We ran DFT-r2SCAN on Ba₃BiGaO₂Sr₃ (space group P4̄m2) (remark: doubtful: the cell and its end members may not have kept one structure) and found that its excess enthalpy over a mechanical mixture of P4/mmm Ba₆GaBiO₂ and P4/mmm Sr₆GaBiO₂ is 20.74 meV atom⁻¹.